DFT results

Y2ScCu4Ge4 (#71) by DFT (r2SCAN) → V/N 16.9 Å³ per atom